Calculated properties

We ran ωB97M-V/SMD//B3LYP-D4 on the second intermediate in the aqueous oxidation of the Ge-Si bond of Ge(GeH3)(SiH3)(OH)-SiH3 (a cluster model of SiGe) by H2O2 (3 further explicit waters, etchant at 1 mol/L, multistep oxidation; at this point: with the bond broken and nothing in its place) and found that its intrinsic atomic orbital charge on the central Ge is -0.02 e and its intrinsic atomic orbital charge on the leaving Si is 1.01 e.